First-principles data

With PBEsol, we obtain for wz-GaN:Ca,Si with 16.7% Ca and 16.7% Si as percentages of all cation sites ((0001) film, +2% biaxial strain, one Ga32Ca8Si8N48 SQS) (remark: not checked against measurements) a stiffened longitudinal acoustic velocity along c of 7.25 km/s.

With scalar-relativistic r2SCAN, we obtain for the isolated neutral Tc–Te diatomic system (spin-polarized (unrestricted), lowest state found) a number of spin-up minus spin-down electrons with the atoms 0.8 Å apart of 1, a number of spin-up minus spin-down electrons with the atoms 0.9 Å apart of 3, a number of spin-up minus spin-down electrons with the atoms 1 Å apart of 3, a number of spin-up minus spin-down electrons with the atoms 1.1 Å apart of 3, a number of spin-up minus spin-down electrons with the atoms 1.2 Å apart of 3 and a number of spin-up minus spin-down electrons with the atoms 1.3 Å apart of 1.

Calculations on a metal with a share of the trapped electrons at an O vacancy (charge 0) in amorphous-phase In2O3 with r2SCAN ΔSCF (remark: not checked against measurements; a learned potential made the glass; most sites may ionize in a larger cell; some sites aren't minima in HSE06; some sites include a lasting rearrangement of the glass) yield an In 3d BE shift vs. the defect-free film's In mean (average of the 6 sites with 5 O as bonded neighbors) of -0.19 eV.

Calculations on a C atom (in C4H10AlO; bonded to 3 H and Al) of reacted AlMe2(OiPr) (split into C4H10AlO (on Al and Ru) and CH3 (on Ru)) on clean RuAl(110) surface (θ = 1.00 nm⁻²) with PBEsol ΔSCF on r2SCAN+rVV10 geometries (remark: its lab check passed, but had no case like this; other products may be lower; the hole is probably overscreened in this small cell) yield a C 1s binding energy (referenced to the Fermi level, calibrated to one measured line) of 283.70 eV.

Calculations on a Si dangling bond (backed by two O and one Si) near the interface of SiO2 on Si(001) (model 2) (0.9 Å into the amorphous SiO2 from interface 1, total charge 0, reaction: Si-H + H2O → Si-OH + H2) with RPBE + transition-state theory with a kT/h prefactor (remark: one path at one site in one model; the products have a lower arrangement; not checked against measurements) yield a log10(k_reverse [s⁻¹]) at 125 °C, incl. ZPE of -2.1 and a log10(k_reverse [s⁻¹]) at 400 °C, incl. ZPE of 4.3.

Calculations on the gas-phase dissociative ionization e⁻ + Bi(OMe)3 → Bi(OMe)2 + OCH3⁺ (rearranged) + 2 e⁻ with PBE0-D3(BJ)//ωB97X-D3(BJ) (remark: not checked against measurements) yield a thermochemical threshold E_th(0 K) of 9.98 eV.

With r2SCAN+rVV10, we obtain for wurtzite AlN with Mg on 8.33% of the cation sites and Ti on 8.33% of the cation sites ((0001) film at +3% biaxial strain, one quasi-random Al40Mg4Ti4N48 cell) (remark: this method missed its lab check) an ε_∞,⊥ of 4.67 and an electronic dielectric constant along [0001] of 4.99.

Calculations on a Pb atom occupying a C lattice site (Pb_C) in 4H-carborundum (4H polytype, hexagonal C site, neutral charge state, orientationally averaged) with PBEsol (partly with r2SCAN force constants) + T-matrix and Boltzmann transport (remark: the same calculation in r2SCAN missed its lab check; from a small supercell, whose images affect the defect strongly) yield a lattice thermal conductivity at room temperature for a defect concentration of 1 × 10¹⁷ cm⁻³ of 421 W/(m·K), a lattice thermal conductivity (LTC) with 1 × 10^18 defects/cm^3 at room temperature of 394 W/(m·K), a κ_L at room temperature with 1 × 10¹⁹ defects/cm³ of 287 W/(m·K) and a lattice contribution to the thermal conductivity at room temperature with 1 × 10²⁰ defects per cm³ of 117 W/(m·K).

Calculations on gaseous Zr(OMe)3 (name: trimethoxozirconium) with CCSD(T)//ωB97X-D3(BJ) (remark: not checked against measurements) yield a vertical IP of 6.09 eV, an adiabatic ionization energy of 5.89 eV, a vertical electron affinity (VEA) of 0.35 eV, an adiabatic electron affinity (EA_a) of 0.40 eV and a vertical detachment energy (VDE) of the anion of 0.41 eV.

Calculations on the gas-phase reaction Co(allyl) → Co + allyl with CCSD(T)//ωB97X-D3(BJ) (remark: not checked against measurements) yield a bond strength (BDE, 0 K) of 2.17 eV.

Calculations on SF6 on p(2×1)-O/W(110), 0.5 ML O in threefold hollows (coverage 0.88 per nm², reacted: split into SF4 (on W) and 2 × F (on W), 2 S-F bonds opened) with r2SCAN+rVV10 (remark: not checked against measurements; other products may be lower) yield a reactive chemisorption energy, gas-phase reference (negative = exothermic) of -3.87 eV.

With r2SCAN+rVV10//rev-vdW-DF2, we obtain for CH2C(CH)N/θ-CuAl2(001) (Al-terminated) (remark: the same calculation in rev-vdW-DF2 missed its lab check; the surface itself rearranges) a formation energy E_f with respect to gaseous CH4, NH3 and H2 of 3.36 eV.

Calculations on wurtzite AlN with Ca on 8.33% of the cation sites and V on 4.17% of the cation sites (stress-free, one quasi-random Al42Ca4V2N48 cell, single domain) with HSE06 (remark: the same calculation in r2SCAN+rVV10 missed its lab check) yield a piezoelectric strain coefficient d33 of 7.4 pm/V, a piezoelectric strain coefficient d31 of -2.9 pm/V, a piezoelectric strain coefficient d15 of -2.9 pm/V and a substrate-clamped piezoelectric response d33,f along c of 5.14 pm/V.

With LAK + Boltzmann transport with a constant mean free path, we obtain for PdHg (P213) (r2SCAN structure) (remark: the same calculation in r2SCAN missed its lab check) an ordinary Hall coefficient for ω_cτ ≪ 1 at 295 K (R_H < 0 for electrons) of -1.78 ×10⁻¹⁰ m³/C.

Calculations on F on N's site next to a vacancy of Ga in wurtzite GaN (P63mc) (charge -1, Cs symmetry, atom: the defect's F, with 3 Ga as neighbours) with RPBE at r2SCAN's lattice yield a largest wavenumber from the one-atom partial Hessian (rest of the 72-site supercell frozen, one k-point) of 305 1/cm.

Calculations on oxygen vacancy near the a-HfO2/a-SiO2 interface (5.5 Å into the amorphous HfO2 from interface 1, total charge +1, reaction: H in the O vacancy → the vacancy + H on a nearby anion) with r²SCAN (remark: one path at one site in one model; the products have a lower arrangement; not checked against measurements) yield a backward barrier of 0.05 eV and a reaction energy (negative = exothermic) of 2.80 eV.